DFT results

CoVSe₄ (space group Cmmm), external pressure of 5 GPa
functional: DFT (LDA)
density of states within about 0.2 eV of the Fermi level: 0.742 states/eV per atom

BaAl₄ (space group I4/mmm)
functional: rev-vdW-DF2+U
density of states within about 0.2 eV of the Fermi level: 0.265 states/eV per atom

NbWO₄ (space group Cmmm), -1.6% [100] uniaxial strain
functional: DFT-PBE
remark: doubtful: the average over energy may be far from the value at the Fermi level itself, and can even change the other way
density of states within about 0.2 eV of the Fermi level: 0.495 states/eV per atom

Fe2Co2PdNi3 (space group Pmm2)
functional: PW91
density of states within about 0.2 eV of the Fermi level: 0.730 states/eV per atom
spin polarisation near the Fermi level: -56.13 %
largest spin moment on one atom: 2.887 μB

B₃AlP₂Sb₂ (space group Amm2), [100], [010] shear strain component = +3.6%
functional: DFT (r2SCAN)
density of states within about 0.2 eV of the Fermi level: 0.147 states/eV per atom
energy relative to the unstrained cell: 3.054 meV/atom
shear stress: 1.652 GPa

TaPtSi₂ (space group Pmn2₁)
functional: WC
density of states within about 0.2 eV of the Fermi level: 0.640 states/eV per atom

cubic Laves phase ScAl₂
functional: DFT (LDA)
density of states within about 0.2 eV of the Fermi level: 0.635 states/eV per atom

nickeline (NiAs) (space group P6₃/mmc), -0.8% (0001) biaxial strain
functional: RPBE+SOC
density of states within about 0.2 eV of the Fermi level: 0.563 states/eV per atom